First-principles data

KCdSb in P4/nmm, (100) surface, 9.6 Å film; DFT-PBEsol; surface energy 0.37 J/m²
CrNbO<sub>4</sub> (chromium orthoniobate) in I4<sub>1</sub>md, No. 109, (110) slab, 4.7 Å film; DFT-PBE; surface energy 0.86 J/m²
Cu (copper), (111) slab, 6.3 Å film; rSCAN; surface energy 1.59 J/m²; vs experimental value: Cu (Fm-3m): mean surface energy = 1.6 J/m² (solid just below melting point, approximate)
CaF2-type cobalt disilicide(111), 18.4 Å film; revPBE (remark: doubtful: it includes the strain energy of another functional's geometry); surface energy 1.45 J/m²
Ti<sub>2</sub>CuAl(110) in Pmmm, No. 47, 9.3 Å film; DFT-PBEsol (remark: doubtful: it includes the strain energy of another functional's geometry); surface energy 1.91 J/m²
GeSiO<sub>4</sub>(001) in P2<sub>1</sub>/c, No. 14, 4.7 Å film; DFT-PBEsol (remark: doubtful); surface energy 1.08 J/m²
MoGeSi(100) in I4mm, No. 107, 8.2 Å film; DFT-PBEsol (remark: doubtful: it includes the strain energy of another functional's geometry); surface energy 2.51 J/m²
PdNiSi<sub>2</sub>(001) in P2<sub>1</sub>/m, No. 11, 5.8 Å film; DFT-PBEsol; surface energy 1.91 J/m²